r²SCAN + spin-orbit coupling gives CaO₂ in Pna2₁ a r2SCAN+SOC band gap of 4.20 eV.

r²SCAN + spin-orbit coupling predicts that K₃Tl₃CdF₈ in R3̄m has a r2SCAN+SOC band gap of 3.92 eV.

r²SCAN + spin-orbit coupling predicts that C₁₇H₉ClO₃ in P1̄ has a r2SCAN+SOC band gap of 2.63 eV.

r²SCAN + spin-orbit coupling predicts that Rb₅AgO₂S in P4/mmm has a r2SCAN+SOC band gap of 1.69 eV.